First-principles data

[strained cells' stresses (r²SCAN+D4)] As2Te2S (R-3m): longitudinal elastic stiffness given to AMSET = 64 GPa
[DFT-PBEsol] LiBa2Sn6 (P-3m1): ρ = 6.42 g/cc, signed distance to the hull of all other phases (positive above) = 7 meV/atom, DOS(E_F) = 0.44 per eV per atom
[DFT-r2SCAN] Sc6Sb5Te (P4/mmm): ρ = 5.47 g/cc, signed distance to the hull of all other phases (positive above) = 12 meV/atom, cohesive energy = 4.43 eV/atom, DOS(E_F) = 0.25 per eV per atom
[DFT-r2SCAN] ScGe2 (Cmcm): E_form = -0.58 eV/atom
[an optimally tuned hybrid (PBE-based)] Sc2TiO5 (Cmc21): theoretical direct–fundamental bandgap difference (optimally tuned hybrid functional) = 0.04 eV, SR exact-exchange weight from optimal tuning = 24.5 %, position variance ⟨r²⟩ − ⟨r⟩² of the tuning Wannier function = 1.08 Å²
[r²SCAN+rVV10] Ba2SrIr (Cmcm): magnetic moment = 0.05 μB/atom
[Boltzmann equation in r²SCAN+U] CuNiMnO4 (Imma): relative contribution of phonon coherences to the lattice thermal conductivity at 300 K (BTE, r2SCAN+U) = 6.00 %, mean relative phonon linewidth at 300 K (r2SCAN+U) = 1.9 %
[DFT-r2SCAN] Ta2Be(110) slab (I4/mcm): γ_surf = 3.15 J m⁻²
[r²SCAN+rVV10] ordered Hg0.4Cd0.4Zn0.2Se(10-2) slab (C2): γ_surf = 0.41 J m⁻²
[r²SCAN+rVV10] ordered ZnSnAs1.5P0.5(201) slab (C2): γ_surf = 0.92 J m⁻²
[r²SCAN+rVV10] Ag2O3 (Fdd2): E_form = -0.10 eV/atom; vs experimental value: formation enthalpy 33.9 kJ/mol (298 K)
[r²SCAN+rVV10] In3AlP4 (P-43m): shear modulus = 37 GPa, Young modulus = 96 GPa